First-principles data

Compound & Space group & Case & Method & Remark & Formation energy [eV/atom] & experimental value \\
\hline
TaWCo$_{6}$ & I4mm & - & GAM & - & 0.1 & - \\
Ti6CoPd & Pm-3 & - & MACE-MPA-0 (machine-learned potential) & - & -0.2 & - \\
CoAsO$_{4}$ & Pnc2 & - & rev-vdW-DF2 & - & -1.2 & - \\
Cd5Be2Se2Te5 & R3m & - & r2SCAN & - & -0.5 & - \\
Cd2Hg2STe3 & P3m1 & - & rMS-RPBEl & - & -0.3 & - \\
BiCa2HfO6 & R3, no. 146 & - & PBEsol & - & -2.7 & - \\
Sn$_{4}$C$_{2}$TeSe & P-6m2 & - & PBEsol & - & 0.6 & - \\
La$_{10}$Ag$_{8}$ZnPt & I4/mmm & - & SevenNet-0 (machine-learned potential) & - & -0.4 & - \\
Hf$_{4}$ZrMn$_{5}$ & P4/mmm & ferromagnetic & r2SCAN & doubtful: it includes the strain energy of another functional's geometry & 0.1 & - \\
Ti3PtS8 & P-3m1 & - & LDA & doubtful: it includes the strain energy of another functional's geometry & -1.2 & - \\
RuCo$_{3}$NiAg$_{3}$ & P1 & P1-ordered, unlike-pair fraction 53% & PBEsol & - & 0.3 & - \\
IrCo$_{3}$Al$_{4}$ & P4/mmm & - & optB88-vdW & - & -0.7 & - \\
VFe$_{3}$ & Pm-3m & - & LDA & doubtful: it includes the strain energy of another functional's geometry & 0.0 & - \\
Y$_{3}$Rh$_{2}$PtIn$_{3}$ & P-62m & - & PET-OMat-S (machine-learned potential) & - & -0.8 & - \\
FePt2Ni8 & C2/m & - & HSE06 & doubtful: it includes the strain energy of another functional's geometry & -0.2 & - \\
CeZnMg & P6$_{3}$/mmc & - & r2SCAN & doubtful: it includes the strain energy of another functional's geometry & -0.2 & - \\
Ag$_{2}$TcF$_{6}$ & P-3m1 & - & PET-MAD-S 1.6 (machine-learned potential) & - & -1.7 & - \\
Be$_{3}$Zn$_{3}$Se$_{5}$Te & P3m1 & - & SevenNet-0 (machine-learned potential) & - & -0.6 & - \\
Ag$_{3}$AsO$_{4}$ & P-43n & - & PBEsol & - & -0.6 & formation enthalpy = -634.6 kJ/mol, or -0.82215 eV/atom \\
Cs2NbBr2I4 & I4/mmm & - & PBEsol & - & -1.3 & - \\
LaCuO$_{3}$ & Ama2 & - & TM & doubtful: the cell isn't fully relaxed & -2.1 & - \\
PtPd2NiGe4 & Pm & - & PBEsol & - & -0.5 & - \\
Ni4BPb & P4/mmm & - & optB88-vdW & - & 0.1 & - \\
NiPdIn$_{2}$ & Pmmm & Pmmm ordering & optB86b-vdW & doubtful: it includes the strain energy of another functional's geometry & -0.3 & - \\